According to DFT-PBEsol, perovskite-phase SrTiO3 with Ta occupying 1 of the Ti sites and N occupying 1 of the O sites in 4 formula units (lowest arrangement found, stress-free, space group P4, pseudocubic axes a ≤ b ≤ c) (remark: not checked against measurements; omits the quantum motion that keeps real SrTiO3 non-polar; includes local shifts around the defects) has a mean polar displacement of Ti along a of 0.000 Å, a mean polar displacement of Ti along b of 0.000 Å and a mean polar displacement of Ti along c of 0.108 Å.

At the DFT (r2SCAN) level, amorphous Ga-Zn-O (Ga:Zn = 5:1) containing one interstitial N2 molecule (at a site beside a void where it rests at charge 0 as an N2 molecule, with N bonded to no metal, and N bonded to Ga at 2.27 Å, Fermi level at the conduction band minimum, against N2 gas) (remark: a learned potential made the glass; not checked against measurements; without dispersion; one site in one model) shows a formation energy (charge 0) of 0.88 eV.

At the HSE06 on r2SCAN geometries level, an O atom (bonded to 2 In and 2 Ga; 2.74 Å from the defect) at an O vacancy holding one H (charge -1; as H on metal; the missing O was bonded to 3 In and 1 Ga; nearest metals Zn at 1.4 Å, In at 1.8 Å, In at 2.3 Å, Ga at 3.0 Å and Ga at 3.5 Å) in amorphous InGaZnO4 of low density (5.53 g/cm³) (remark: such values missed their lab check; a learned potential made the glass; metals trap two of the electrons, and in HSE06 such forms are almost never as stable as charge +1; includes a lasting rearrangement of the glass; the sign means little, as η is near 1) shows a quadrupole coupling C_Q of ¹⁷O of -3.31 MHz.

At the transition-state theory on r2SCAN+rVV10 level, the ligand transfer O* + NbF5 → O-NbF4* + F*, which hands F to a top Al atom (originally bonded to 3 O) on bare amorphous Al2O3 (1.11 nm² cell) (remark: not checked against measurements; a higher saddle may lie on the way; a ligand has nearly transferred in the adsorbed state; one patch of a glass that a learned potential made; other bonds change too) shows a log10 of the rate constant of crossing the barrier in s⁻¹ (from the adsorbed state, 150 °C) of 7.8, a log10 of the rate constant of crossing the barrier in s⁻¹ (from the adsorbed state, 250 °C) of 9.0 and a log10 of the rate constant of crossing the barrier in s⁻¹ (from the adsorbed state, 350 °C) of 9.7.

At the DFT (r2SCAN) level, Cr at the [1-210](10-12) STGB in hcp Ru (tilt axis [1-210], boundary plane (10-12)) (substituting on the most compressed Ru site, one solute atom per 0.69 nm²) (remark: this method missed its lab check) shows a segregation energy from a substitutional site in bulk Ru (negative if bound) of -0.41 eV.

According to HSE06 ΔSCF on r2SCAN geometries, Te on Si's site next to interstitial F in diamond cubic Si (space group Fd-3m) (charge +1, atom: Si with 3 Si at 2.34 to 2.35 Å and 1 Te at 2.60 Å, 2.6 Å from the defect) (remark: such values missed their lab check; one k-point can split like atoms by about 0.3 eV; the frozen core may make Si's shifts 10 to 20% too large) has a core-level Si 2p binding-energy shift (relative to the perfect crystal) of 1.01 eV.

At the r2SCAN+rVV10 level, a single calcium atom on free-standing graphene with a V2(555-777) defect (remark: not checked against measurements) shows a barrier to pass through the sheet from where it lands of 8.52 eV.

At the ωB97M-V//ωB97X-D3(BJ) level, gaseous FeO(OH) (name: hydroxooxoiron) (remark: not checked against measurements; a ground state's spin is unsure; spin-contaminated) shows a vertical ionization energy of 10.27 eV.